- L10 VIr: revPBE wavenumber of the lowest-lying optical phonon at the Brillouin zone centre (negative if imaginary) 163.4 1/cm
- trigonal ordered CdS$_{0.5}$Se$_{0.5}$ in P3m1, trigonal, +1.5% biaxial strain parallel to (11$\bar{2}$0): PBEsol wavenumber of the lowest-lying optical phonon at the Brillouin zone centre (negative if imaginary) 38.59 1/cm
- hexagonal ordered Si$_{0.5}$Ge$_{0.5}$ in P$\bar{6}$m2, hexagonal, -1% strain applied along the [11$\bar{2}$0] axis: Tersoff (force field) wavenumber of the lowest-lying optical phonon at the Brillouin zone centre (negative if imaginary) 125.8 1/cm
- rhombohedral ScSb$_3$Se$_4$Te$_2$ in R3m, rhombohedral: LDA wavenumber of the lowest-lying optical phonon at the Brillouin zone centre (negative if imaginary) 22.47 1/cm
- monoclinic ZrSn₂GeS₄Se₄ in No. 5: PET-OMAD-S (machine-learned potential) wavenumber of the lowest-lying optical phonon at the Brillouin zone centre (negative if imaginary) 39.68 1/cm
- CaF2-type NiSi$_2$, +2% strain applied along the [111] axis: PBE wavenumber of the lowest-lying optical phonon at the Brillouin zone centre (negative if imaginary) 278.1 1/cm
- Ni2Pd2Si3Ge in Pm: PET-OMat-S (machine-learned potential) wavenumber of the lowest-lying optical phonon at the Brillouin zone centre (negative if imaginary) 97.66 1/cm
- wurtzite CuCl, +3% biaxial strain parallel to (0001): PET-OMat-S (machine-learned potential) wavenumber of the lowest-lying optical phonon at the Brillouin zone centre (negative if imaginary) 35.21 1/cm
- orthorhombic NaLaZr$_2$O$_6$ in Imm2, orthorhombic: PBEsol wavenumber of the lowest-lying optical phonon at the Brillouin zone centre (negative if imaginary) -46.04 1/cm, ⟨ε$_∞$⟩ 4.840, mean long-wavelength refractive index 2.200
- cubic ScGaO$_3$ in Pm$\bar{3}$m, cubic: r2SCAN wavenumber of the lowest-lying optical phonon at the Brillouin zone centre (negative if imaginary) -293.4 1/cm
- cubic Ca$_3$PI$_3$ in Pm$\bar{3}$m, cubic: PET-MAD-S 1.6 (machine-learned potential) wavenumber of the lowest-lying optical phonon at the Brillouin zone centre (negative if imaginary) 28.99 1/cm
- trigonal PbSi$_4$C$_5$ in P3m1, trigonal: PET-OMAD-S (machine-learned potential) wavenumber of the lowest-lying optical phonon at the Brillouin zone centre (negative if imaginary) 76.46 1/cm
- hexagonal NbMoS$_2$Se$_2$ in P$\bar{6}$m2, hexagonal: GFN1-xTB (tight binding) wavenumber of the lowest-lying optical phonon at the Brillouin zone centre (negative if imaginary) 10.27 1/cm
- tetragonal ordered InAs$_{0.5}$Sb$_{0.5}$ in P$\bar{4}$m2, tetragonal: PBE wavenumber of the lowest-lying optical phonon at the Brillouin zone centre (negative if imaginary) 43.27 1/cm
- hexagonal Ta$_3$Ir$_3$Ge$_2$Si in P$\bar{6}$, hexagonal: MACE-MPA-0 (machine-learned potential) wavenumber of the lowest-lying optical phonon at the Brillouin zone centre (negative if imaginary) 47.27 1/cm
- anatase (TiO$_2$), +2% biaxial strain parallel to (001), zero out-of-plane strain: PBEsol wavenumber of the lowest-lying optical phonon at the Brillouin zone centre (negative if imaginary) 78.78 1/cm
- rhombohedral Al$_2$CS in R3m, rhombohedral, +1% strain applied along the [11$\bar{2}$0] axis: PET-OMAD-S (machine-learned potential) wavenumber of the lowest-lying optical phonon at the Brillouin zone centre (negative if imaginary) 141.1 1/cm
- MnAu2 in I4/mmm, on the lattice of BeAu2: CHGNet 0.3.0 (machine-learned potential) (remark: doubtful: it relaxed to a cell whose proportions differ from the given one's by over 8%) wavenumber of the lowest-lying optical phonon at the Brillouin zone centre (negative if imaginary) 74.42 1/cm
- SiGe7 in Pmm2, +2.25% shear strain between [100] and [010]: MACE-MPA-0 (machine-learned potential) wavenumber of the lowest-lying optical phonon at the Brillouin zone centre (negative if imaginary) 79.81 1/cm
- 3C-SiC, -2% biaxial strain parallel to (001): PBE wavenumber of the lowest-lying optical phonon at the Brillouin zone centre (negative if imaginary) 795.5 1/cm
- tetragonal ordered Cd$_{0.5}$Zn$_{0.5}$Te in P$\bar{4}$m2, tetragonal, -1.2% biaxial strain parallel to (110): r2SCAN wavenumber of the lowest-lying optical phonon at the Brillouin zone centre (negative if imaginary) 43.79 1/cm
- In2GeHfO7 in Cm: PBE wavenumber of the lowest-lying optical phonon at the Brillouin zone centre (negative if imaginary) 79.22 1/cm
- trigonal WSiC$_2$ in P3m1, trigonal: PBEsol wavenumber of the lowest-lying optical phonon at the Brillouin zone centre (negative if imaginary) 54.26 1/cm
- rhombohedral ordered LiTa$_{0.5}$Nb$_{0.5}$O$_3$ in R$\bar{3}$, rhombohedral: SevenNet-l3i5 (machine-learned potential) wavenumber of the lowest-lying optical phonon at the Brillouin zone centre (negative if imaginary) -99.80 1/cm
- trigonal In$_3$P$_2$As in P3m1, trigonal: r2SCAN wavenumber of the lowest-lying optical phonon at the Brillouin zone centre (negative if imaginary) 44.71 1/cm
- tetragonal MnPd$_5$Ni$_6$ in P4/mmm, tetragonal: MACE-MPA-0 (machine-learned potential) wavenumber of the lowest-lying optical phonon at the Brillouin zone centre (negative if imaginary) 49.99 1/cm
- KMgF$_3$ fluoroperovskite, -0.5% biaxial strain parallel to (110): SevenNet-l3i5+D3(BJ) (machine-learned potential) wavenumber of the lowest-lying optical phonon at the Brillouin zone centre (negative if imaginary) 150.1 1/cm
- Ba3PbTa2O9 in P63/mmc: MACE-MPA-0 (machine-learned potential) wavenumber of the lowest-lying optical phonon at the Brillouin zone centre (negative if imaginary) -135.2 1/cm
- rhombohedral ordered Hg$_{0.5}$Zn$_{0.5}$S$_{0.5}$Se$_{0.5}$ in R3m, rhombohedral, at 4 GPa: optB88-vdW wavenumber of the lowest-lying optical phonon at the Brillouin zone centre (negative if imaginary) -33.40 1/cm
- CuInSe2 in P3m1, +1% biaxial strain in the (0001) plane: PET-MAD-S 1.6 (machine-learned potential) wavenumber of the lowest-lying optical phonon at the Brillouin zone centre (negative if imaginary) 33.57 1/cm
- VSiC2 in P3m1: PET-MAD-S 1.6 (machine-learned potential) wavenumber of the lowest-lying optical phonon at the Brillouin zone centre (negative if imaginary) 138.9 1/cm
- orthorhombic LuPdGa$_2$ in Cmmm, orthorhombic: PET-OMAD-S (machine-learned potential) (remark: doubtful: it relaxed to a cell whose proportions differ from the given one's by over 8%) wavenumber of the lowest-lying optical phonon at the Brillouin zone centre (negative if imaginary) 41.47 1/cm